DFT results

Within RPBE on r2SCAN+rVV10 geometries, one Sr atom on free-standing monolayer h-BN with a four-atom hole (one B and its three neighbours) (remark: not checked against measurements) is found to have a through-plane migration barrier across the sheet from the landing site of 1.78 eV.

lone platinum atom on a free-standing one-layer 1T-PtS2 membrane with two S vacancies, one in each face and as near each other as possible was studied in r2SCAN+rVV10 (remark: not checked against measurements; the empty opening is metastable), where its through-plane migration barrier across the sheet from the landing site equals 2.31 eV.

Within r2SCAN+rVV10, one Cl atom on free-standing graphene with a six-atom hole (one ring) whose 6 rim atoms each carry one H (remark: r2SCAN+rVV10 missed the one such barrier measured) is found to have a through-sheet diffusion barrier measured from the landing position of 1.66 eV, a saddle-point energy for passage through the sheet relative to the isolated atom of 0.00 eV and an energy relative to ½ Cl2 (at the transition state for passing through) of 1.29 eV.

one S atom on free-standing graphene with a six-atom hole (one ring) whose 6 rim atoms are replaced by O was studied in rev-vdW-DF2 on r2SCAN+rVV10 geometries (remark: r2SCAN+rVV10 missed the one such barrier measured; assumes that the spin changes freely; partly strain, at r2SCAN+rVV10's lattice constant), where its through-sheet diffusion barrier measured from the landing position equals 1.96 eV.

Within rev-vdW-DF2 on r2SCAN+rVV10 geometries, one Al atom on free-standing monolayer h-BN with a single B vacancy, at 2% biaxial tension (remark: not checked against measurements; the saddle is unconfirmed; leaving the opening costs more) is found to have a through-plane migration barrier across the sheet from the landing site of 0.01 eV.

Within HSE06+rVV10 on r2SCAN+rVV10 geometries, Sc adatom on free-standing graphene with a H-passivated six-atom pore (one ring missing), one H on each of the 6 rim atoms (remark: not checked against measurements) is found to have a through-plane migration barrier across the sheet from the landing site of 1.24 eV.

individual In atom on a free-standing 1H-MoS2 membrane with a defect cut from its upper face by removing one Mo and three S atoms bonded to it was studied in rev-vdW-DF2 on r2SCAN+rVV10 geometries (remark: not checked against measurements; leaving the opening costs more), where its permeation barrier through the sheet from the upper side, relative to the adsorption site where the atom lands equals 0.78 eV and its permeation barrier through the sheet from the lower side, relative to the adsorption site where the atom lands equals 0.78 eV.

single Ag atom on suspended single-layer 1H-MoS2 with one V_S in the top face was studied in r2SCAN+rVV10 (remark: not checked against measurements), where its permeation barrier through the sheet from the upper side, relative to the adsorption site where the atom lands equals 6.21 eV and its permeation barrier through the sheet from the lower side, relative to the adsorption site where the atom lands equals 4.80 eV.

Sb adatom on substrate-free graphene with a nanopore of four missing atoms (one C and its three nearest neighbours) was studied in HSE06+rVV10 on r2SCAN+rVV10 geometries (remark: not checked against measurements; leaving the opening costs more), where its through-plane migration barrier across the sheet from the landing site equals 1.70 eV.

Rh on free-standing pristine graphene under +4% biaxial strain (tensile) was studied in HSE06+rVV10 on r2SCAN+rVV10 geometries (remark: not checked against measurements), where its through-plane migration barrier across the sheet from the landing site equals 6.77 eV.

Within RPBE on r2SCAN+rVV10 geometries, one Mo adatom on unsupported graphene with a tri-vacancy (remark: not checked against measurements; may not be converged; leaving the opening costs more) is found to have a through-plane migration barrier across the sheet from the landing site of 0.42 eV.

Within r2SCAN+rVV10, one K atom on a free-standing octahedral (1T) PtSe2 monolayer missing one Se atom from its upper face (remark: not checked against measurements; may not be converged) is found to have a permeation barrier through the sheet from the upper side, relative to the adsorption site where the atom lands of 4.37 eV and a permeation barrier through the sheet from the lower side, relative to the adsorption site where the atom lands of 4.01 eV.

Within HSE06+rVV10 on r2SCAN+rVV10 geometries, one Ir atom on free-standing pristine graphene, at 2% biaxial tension (remark: not checked against measurements) is found to have a through-plane migration barrier across the sheet from the landing site of 7.44 eV.

one Ni atom on free-standing monolayer 1H-WS2 with one S vacancy in the upper face was studied in r2SCAN+rVV10 (remark: not checked against measurements), where its permeation barrier through the sheet from the upper side, relative to the adsorption site where the atom lands equals 4.75 eV and its permeation barrier through the sheet from the lower side, relative to the adsorption site where the atom lands equals 3.52 eV.

one In atom on free-standing monolayer 1T-HfS2 with one S vacancy in the upper face was studied in rev-vdW-DF2 on r2SCAN+rVV10 geometries (remark: not checked against measurements), where its permeation barrier through the sheet from the upper side, relative to the adsorption site where the atom lands equals 3.73 eV and its permeation barrier through the sheet from the lower side, relative to the adsorption site where the atom lands equals 3.49 eV.

Within HSE06+rVV10 on r2SCAN+rVV10 geometries, one Li atom on free-standing monolayer h-BN with a single B vacancy, at 6% biaxial tension (remark: not checked against measurements; leaving the opening costs more) is found to have a through-plane migration barrier across the sheet from the landing site of 0.56 eV.